Simulation summary

When LuBaTe2H (No. 123) (with the lattice vectors of BaLuTe2F) is calculated with PBEsol, the bulk modulus is 40 GPa.

We ran MACE-MPA-0 (machine-learned potential) on BiBa2AsO6 (No. 225) and found that its bulk modulus is 127 GPa.

When ZrPd2Sb (P63/mmc) (on the lattice of ZrNi2Sb) is calculated with r2SCAN, the bulk modulus is 314 GPa.

We ran PET-OMat-S (machine-learned potential) on AlW2ZrC2 (No. 194) and found that its bulk modulus is 217 GPa.

We ran MACE-MPA-0 (machine-learned potential) on Os2ScGe2 (No. 139) and found that its bulk modulus is 157 GPa.

When V2LaSi2C (No. 123) is calculated with PET-MAD-S 1.6 (machine-learned potential), the bulk modulus is 129 GPa.

When C20F18 (No. 5) is calculated with rVV10, the bulk modulus is 14 GPa.

We ran SevenNet-0 (machine-learned potential) on Y2PrMg5 (No. 139) and found that its bulk modulus is 41 GPa.

When ZrGeSiN4 (No. 74) is calculated with MACE-MPA-0 (machine-learned potential), the bulk modulus is 209 GPa.

We ran PBEsol on Al2GeSe (No. 122) and found that its bulk modulus is 60 GPa.

We ran PBEsol on Sn4C2TeSe (No. 187) and found that its bulk modulus is 83 GPa.

When Zr2TiC2 (No. 71) is calculated with SevenNet-0 (machine-learned potential), the bulk modulus is 155 GPa.